{"compound": "amorphous multicomponent oxide with In, Ga and Zn cations in a mole ratio of 1:4:1", "system": "12 Zn atoms, quenched structure 8, no defects", "method": "r2SCAN with semicore states", "remark": "such values missed their lab check; a learned potential made the glass", "mean absolute C_Q(⁶⁷Zn) (all sites) [MHz]": 25.3, "average magnitude of C_Q(⁶⁷Zn) for the 8 Zn atoms bonded to 4 O [MHz]": 24.2, "average magnitude of C_Q(⁶⁷Zn) for the 4 Zn atoms bonded to 5 O [MHz]": 27.5}
{"compound": "amorphous In-Zn oxide (In:Zn = 1:3)", "system": "54 Zn atoms, defect-free, quenched sample 5", "method": "LAK on r2SCAN geometries", "remark": "such values missed their lab check; a learned potential made the glass", "mean absolute C_Q(⁶⁷Zn) (all sites) [MHz]": 20.9, "average magnitude of C_Q(⁶⁷Zn) for the 49 Zn atoms bonded to 4 O [MHz]": 21.7, "average magnitude of C_Q(⁶⁷Zn) for the 4 Zn atoms bonded to 5 O [MHz]": 13.9}